First-principles data

Q: What does DFT (r2SCAN) give for Cd3Hg2Se3TeS [Cm] (remark: doubtful: the gap is so narrow that the bands may be inverted)?
A: The directionally averaged hole effective mass (harmonic mean) is 0.089 m_e.